DFT results

crystal	case	method	remark	shortest distance from the molecule's Ru to the surface's W [Å]	shortest distance from the molecule's C to the surface's W [Å]	elongation of the molecule's most stretched Ru-C bond on adsorption [%]	net Bader charge of the adsorbed molecule [e]
clean W(110)	(2,4-dimethylpentadienyl)(ethylcyclopentadienyl)ruthenium adsorbed, supercell area of 1.13 nm²	r2SCAN+rVV10	crowded by its periodic images; the adsorbed molecule has a nearly broken bond	2.56	2.11	72	-2.12